Computed values

Compound & Symmetry & System & Functional & Remark & Result \\
\hline
an adlayer of CHC on Ru(10-11) & - & 0.93 nm² cell & rev-vdW-DF2 & - & work function at a coverage of 1.1 per nm² 4.97 eV; mean net charge per adsorbate from Bader analysis, coverage 1.1 per nm² -0.78 e; work function at a coverage of 2.2 per nm² 4.79 eV; mean net charge per adsorbate from Bader analysis, coverage 2.2 per nm² -0.74 e; work function at a coverage of 3.2 per nm² 4.58 eV; mean net charge per adsorbate from Bader analysis, coverage 3.2 per nm² -0.75 e \\
Cp adlayer on silicon-terminated Mo3Si(110) & - & 1.35 nm² cell & rev-vdW-DF2 & - & work function at a coverage of 5.2 per nm² 4.05 eV; mean net charge per adsorbate from Bader analysis, coverage 5.2 per nm² -0.62 e; work function at a coverage of 5.9 per nm² 3.90 eV; mean net charge per adsorbate from Bader analysis, coverage 5.9 per nm² -0.60 e \\
one Pb atom on free-standing monolayer 1H-TaS2 with one S vacancy in the upper face & - & where it lands from above, in a periodic sheet of 47 atoms & rev-vdW-DF2 & - & adatom-side work function 5.63 eV \\
TaN & P-6m2 & free-standing 0.75 nm diameter [2-1-10] nanowire, 12 atoms per repeat, as Ta6N6 & r²SCAN & this method missed its lab check on elements' work functions; magnetic here, unlike the bulk, perhaps spuriously & Φ 4.58 eV \\
TiSi & Pnma, orthorhombic & freestanding (010) thin film (t = 0.18 nm), 1 atomic layer & r²SCAN & this method missed its lab check on elements' work functions; partly reconstructed from the ideal cut; magnetic here, unlike the bulk, perhaps spuriously; counted from a Fermi level inside its gap & Φ 4.29 eV \\
fully strained (unrelaxed in-plane) epitaxial Mo layer on Ru(0001) & - & 3 monolayers & r2SCAN+rVV10 & - & electron work function 5.30 eV; nearest-neighbor distance from the first layer to substrate Ru 2.69 Å; QTAIM (Bader) charge per atom of the first layer 0.23 e; surface-layer spin moment per atom, magnitude, from Hirshfeld analysis 0.00 μ_B; d-band center of the topmost atomic layer (E_F = 0) -0.01 eV \\
Cs adatom on free-standing graphene with a divacancy & - & where it lands, in a periodic sheet of 70 atoms & r2SCAN+rVV10 & - & adatom-side work function 3.16 eV \\
MoP & P-6m2, hexagonal & freestanding NW (wire axis ∥ [10-10], D = 0.63 nm), 12 atoms per repeat, as Mo6P6 & RPBE on rescaled r2SCAN geometries & this method missed its lab check on elements' work functions; partly reconstructed from the ideal cut & Φ 4.33 eV \\
adsorbed layer of H atoms on Ir(111) & - & 1.03 nm² cell & rev-vdW-DF2 & - & work function at a coverage of 1.0 per nm² 5.73 eV; mean net charge per adsorbate from Bader analysis, coverage 1.0 per nm² -0.06 e; work function at a coverage of 3.9 per nm² 5.67 eV; mean net charge per adsorbate from Bader analysis, coverage 3.9 per nm² -0.06 e; work function at a coverage of 5.8 per nm² 5.64 eV; mean net charge per adsorbate from Bader analysis, coverage 5.8 per nm² -0.05 e \\
ZrN & Fm-3m, cubic & freestanding NW (wire axis ∥ [100], D = 0.78 nm), 18 atoms per repeat, as Zr9N9 & PBEsol on rescaled r2SCAN geometries & this method missed its lab check on elements' work functions & Φ 2.15 eV \\
fully strained (unrelaxed in-plane) epitaxial Co layer on Rh(111) & - & 1 monolayer & r2SCAN+rVV10 & the slab's magnetism may be an artefact & electron work function 4.69 eV; nearest-neighbor distance from the first layer to substrate Rh 2.51 Å; QTAIM (Bader) charge per atom of the first layer 0.16 e; surface-layer spin moment per atom, magnitude, from Hirshfeld analysis 2.12 μ_B; d-band center of the topmost atomic layer (E_F = 0) -1.81 eV \\
RuAl & Pm-3m, cubic & freestanding NW (wire axis ∥ [100], D = 0.82 nm), 12 atoms per repeat, as Al6Ru6 & PBEsol on rescaled r2SCAN geometries & this method missed its lab check on elements' work functions & Φ 4.40 eV \\